## orthorhombic Ag$_2$SiSe$_3$ (Cmc2$_1$), neutral silver vacancy
r2SCAN+rVV10 results
vacancy-induced Δμ$_{tot}$: 0.00 Bohr magnetons

## H2SiCO (P-62m)
G0W0 with the Bethe-Salpeter equation (from r2SCAN) results
theoretical optical bandgap at the G0W0/BSE level: 6.51 eV
energy of the lowest-lying direct excitonic state at the G₀W₀+BSE level: 6.52 eV
theoretical excitonic binding energy entering the optical bandgap: 0.64 eV

## tetragonal Mg$_3$Sc$_4$O$_6$N$_2$ (I4/mmm)
r²SCAN results
theoretical E$_g$: 1.70 eV

## ScNiAl (Pnma)
r²SCAN results
cell volume per atom: 15.8 Å^3/atom

## orthorhombic FeGaB (Cmcm)
r²SCAN results
formation energy per atom: 0.00 eV atom⁻¹

## rhombohedral Ca$_2$Cd$_2$P$_2$Se (R-3m)
a fit to the RPA's screening (on r2SCAN's bands) results
range-separation parameter: 1.24 Å⁻¹

## triclinic Hf$_7$WO$_{16}$ (P1)
r²SCAN results
density ρ: 10.59 g/cm3
E$_{hull}$ (compound itself excluded from the hull): 70 meV/atom
E$_{coh}$: 7.60 eV atom⁻¹

## monoclinic HfW$_4$N$_8$ (P2/m)
r²SCAN results
density ρ: 12.54 g/cm3
E$_{coh}$: 6.65 eV atom⁻¹
DOS at E$_F$: 0.005 per eV per atom

## rhombohedral Ti$_2$Te$_3$ (R-3)
r2SCAN+rVV10 results
cell volume per atom: 25.1 Å^3/atom

## tetragonal Zn$_3$Al$_6$SiP$_4$Se$_8$ (110) surface (I-4)
r²SCAN results
remark: may be polar
surface formation energy: 0.71 J/m²

## monoclinic NaB$_4$N$_4$H (P2$_1$/c)
r²SCAN results
⟨γ⟩_Wulff: 0.34 J/m²
Wulff area ratio A$_{hkl}$/A$_{total}$ for the dominant form: 36 %
flatness of the equilibrium crystal shape: 2.09
elongation of the equilibrium crystal shape: 7.37
sphericity Ψ of the equilibrium particle shape: 0.51
energy of formation for a particle 5 nanometres in size: -1.019 eV atom⁻¹

## monoclinic W$_3$Te$_2$S$_4$ (C2), elements: metals
r2SCAN+rVV10 results
energy cost of the most favourable interchange of two atoms of different species: 8.86 eV

## orthorhombic ZrTi$_2$GeSi$_5$ (Cmcm)
r²SCAN results
compression modulus: 131 GPa

## monoclinic MgAl$_6$SiP$_8$ (Pm)
r²SCAN results
compression modulus: 87 GPa

## AlB2-type lutetium diboride (P6/mmm)
r²SCAN results
magnetization M: 0.00 μB/atom

## orthorhombic YTcSi$_2$ (Cmcm)
r²SCAN results
formation energy per atom: -0.67 eV atom⁻¹